Calculated properties

Q: What does r2SCAN meta-GGA give for Si substituting for Ga in Zr2InGa2 (P4/mbm) (12.5% Si)?
A: The D(E) averaged from about 0.4 eV below to about 0.4 eV above EF is 0.521 states/eV per atom.

Task: estimate the HSE12s result for neutral Ag_Cu (12-fold site) in trigonal Ag2Cu (P-3m1, trigonal) (cell size N_atoms = 36).
Answer: D(E) averaged from about 0.4 eV below to about 0.4 eV above EF 0.225 states/eV per atom

Q: What does r2SCAN meta-GGA give for Y3Sb2Se (P-3m1)?
A: The D(E) averaged from about 0.4 eV below to about 0.4 eV above EF is 0.295 states/eV per atom.

Q: What does r2SCAN meta-GGA give for tetragonal NbPd14Al (P4/mmm, tetragonal)?
A: The D(E) averaged from about 0.4 eV below to about 0.4 eV above EF is 0.910 states/eV per atom.

Q: What does r2SCAN+rVV10 give for Sn_Al (next to 6 Al and 6 Cr) in hexagonal HfCrAlC (P-6m2, hexagonal) (1 out of 8)?
A: The D(E) averaged from about 0.4 eV below to about 0.4 eV above EF is 0.353 states/eV per atom, the DOS spin polarization near EF is 15.41 %, the total spin moment ms of the cell is 15.12 Bohr magnetons and the maximum local spin moment is 2.009 Bohr magnetons.

Task: estimate the r2SCAN+D4 result for K substituting for Li in Rb2LiCdF6 (Fm-3m) (1 in 4).
Answer: D(E) averaged from about 0.4 eV below to about 0.4 eV above EF 0.541 states/eV per atom

Q: What does DFT (PBEsol) give for Zn_Al (next to 12 Ti) in monoclinic Ti8Al3 (C2/m, monoclinic) (1 out of 9)?
A: The D(E) averaged from about 0.4 eV below to about 0.4 eV above EF is 1.059 states/eV per atom.

Task: estimate the r2SCAN+rVV10 result for neutral V_Pt (next to 4 S and 2 Se) in monoclinic Pt2S2SeTe (P2/m, monoclinic) (cell size N_atoms = 24).
Answer: D(E) averaged from about 0.4 eV below to about 0.4 eV above EF 0.381 states/eV per atom

Q: What does DFT (PBEsol) give for Zr3TiAu4In8 (I4/mmm)?
A: The D(E) averaged from about 0.4 eV below to about 0.4 eV above EF is 0.448 states/eV per atom and the ΔE_mix vs. P4/mmm TiAuIn2 and P4/mmm ZrAuIn2 is 4.020 meV atom⁻¹.

Q: What does r2SCAN+D3(BJ) give for Ge_P in B8 AlP (1 out of 24)?
A: The D(E) averaged from about 0.4 eV below to about 0.4 eV above EF is 0.173 states/eV per atom.

Q: What does LDA (VWN) give for V3TeSe (Cmcm)?
A: The D(E) averaged from about 0.4 eV below to about 0.4 eV above EF is 0.792 states/eV per atom.

Q: What does r2SCAN+D3(BJ) give for Ge_Nb (site 1 of 2) in hexagonal NbSe2 (P6_3/mmc, hexagonal) (1 out of 12)?
A: The D(E) averaged from about 0.4 eV below to about 0.4 eV above EF is 0.578 states/eV per atom.

Q: What does r2SCAN meta-GGA give for Fe_Ru (7-fold site) in trigonal Ru3Co4Ge2Si2 (P3m1, trigonal) (1 out of 9)?
A: The D(E) averaged from about 0.4 eV below to about 0.4 eV above EF is 0.704 states/eV per atom, the DOS spin polarization near EF is -26.60 % and the maximum local spin moment is 2.628 Bohr magnetons.

Task: estimate the r2SCAN+SOC result for Ta4Nb3W3 (Amm2).
Answer: D(E) averaged from about 0.4 eV below to about 0.4 eV above EF 0.971 states/eV per atom

Q: What does vdW-DF-cx give for cubic MgZrCo4 (F-43m, cubic)?
A: The D(E) averaged from about 0.4 eV below to about 0.4 eV above EF is 1.246 states/eV per atom, the DOS spin polarization near EF is -46.56 % and the maximum local spin moment is 0.991 Bohr magnetons.

Q: What does DFT-LDA give for hexagonal Mg2Zr3Pd3 (P6_3/mcm, hexagonal)?
A: The D(E) averaged from about 0.4 eV below to about 0.4 eV above EF is 0.832 states/eV per atom.

Task: estimate the DFT (PBEsol) result for Si_Cu in orthorhombic SrCuO2 (1 out of 8).
Answer: D(E) averaged from about 0.4 eV below to about 0.4 eV above EF 0.181 states/eV per atom

Q: What does HSE12 give for LaCoAl (P21/c)?
A: The D(E) averaged from about 0.4 eV below to about 0.4 eV above EF is 0.388 states/eV per atom.

Q: What does r2SCAN+rVV10 give for Mn_Mo in tetragonal Ta3Mo2 (I4/mmm, tetragonal) (1 out of 10)?
A: The D(E) averaged from about 0.4 eV below to about 0.4 eV above EF is 0.809 states/eV per atom.

Q: What does HSE06 hybrid DFT give for neutral Si_i in tetragonal Y2Ru3RhSi4 (P-4m2, tetragonal) (cell size N_atoms = 30)?
A: The D(E) averaged from about 0.4 eV below to about 0.4 eV above EF is 0.308 states/eV per atom.

Task: estimate the HISS result for a neutral Pd vacancy (next to 8 Pd and 4 Pt) in Pt2Pd3 (I4/mmm) (25-atom cell).
Answer: D(E) averaged from about 0.4 eV below to about 0.4 eV above EF 0.997 states/eV per atom

Q: What does HSE06 hybrid DFT give for trigonal BaSrAg2Zn2 (P-3m1, trigonal)?
A: The D(E) averaged from about 0.4 eV below to about 0.4 eV above EF is 0.583 states/eV per atom.

Task: estimate the DFT (PBEsol) result for a neutral Sc-on-Hf antisite in ScHf3N2 (P-3m1) (36-atom cell).
Answer: D(E) averaged from about 0.4 eV below to about 0.4 eV above EF 0.715 states/eV per atom

Task: estimate the r2SCAN meta-GGA result for Pb_Sb in trigonal Pd6Ge2Sb (P31m, trigonal) (1 out of 6).
Answer: D(E) averaged from about 0.4 eV below to about 0.4 eV above EF 0.207 states/eV per atom

Q: What does r2SCAN+rVV10 give for orthorhombic LaCo2Zn5 (Immm, orthorhombic)?
A: The D(E) averaged from about 0.4 eV below to about 0.4 eV above EF is 0.614 states/eV per atom.

Q: What does r2SCAN meta-GGA give for a neutral Sc interstitial in Sc4BiSb2 (I-42d) (28-atom cell)?
A: The D(E) averaged from about 0.4 eV below to about 0.4 eV above EF is 0.952 states/eV per atom.

Q: What does r2SCAN+SOC give for Sb_Ti in tetragonal Ti2Ag (I4/mmm, tetragonal) (1 out of 18)?
A: The D(E) averaged from about 0.4 eV below to about 0.4 eV above EF is 0.768 states/eV per atom.

Task: estimate the r2SCAN+D3(BJ) result for neutral H_i in hexagonal ZrNbN2 (P6_3mc, hexagonal) (cell size N_atoms = 32).
Answer: D(E) averaged from about 0.4 eV below to about 0.4 eV above EF 0.333 states/eV per atom

Q: What does TM give for tetragonal RuRh8 (I4/mmm, tetragonal)?
A: The D(E) averaged from about 0.4 eV below to about 0.4 eV above EF is 1.188 states/eV per atom.

Q: What does r2SCAN+SOC give for Zn_In (site 2 of 3) in tetragonal Ca2AgIn8 (P4/mmm, tetragonal) (1 out of 32)?
A: The D(E) averaged from about 0.4 eV below to about 0.4 eV above EF is 0.404 states/eV per atom.

Task: estimate the DFT (PBEsol) result for Bi_Sn (9-fold site) in trigonal Y3NiSn5 (P31m, trigonal) (1 out of 15).
Answer: D(E) averaged from about 0.4 eV below to about 0.4 eV above EF 0.600 states/eV per atom

Q: What does r2SCAN meta-GGA give for a neutral Y vacancy (site 2 of 2) in Y8Si5As (I-4) (28-atom cell)?
A: The D(E) averaged from about 0.4 eV below to about 0.4 eV above EF is 0.345 states/eV per atom.